First-principles data

Task: estimate the r²SCAN result for an H-occupied O vacancy in amorphous Ga-Zn oxide with Ga:Zn = 2:1 (charge 0, with H bonded to Ga at 1.62 Å, Zn at 1.88 Å, and 2.55 Å from the nearest O) (remark: a learned potential made the glass).
Answer: QB(H) -0.43 e

Task: estimate the r²SCAN result for interstitial H in amorphous In-Ga-Zn oxide (In:Ga:Zn = 2:1:3) (charge 0, with H bonded to Zn at 1.61 Å, Zn at 1.74 Å, Zn at 1.88 Å, and 2.17 Å from the nearest O) (remark: a learned potential made the glass).
Answer: QB(H) -0.26 e

Task: estimate the r²SCAN result for interstitial H in IrO2 in P42/mnm (most stable site, H next to 1 O).
Answer: q_Bader(H) 0.65 e and H Bader volume 1.2 Å^3

Task: estimate the r²SCAN result for H_O in low-density a-InGaZnO4 (5.24 g/cm³) (charge 0, with H bonded to Ga at 1.72 Å, Zn at 1.74 Å, and 2.48 Å from the nearest O) (remark: a learned potential made the glass).
Answer: QB(H) -0.46 e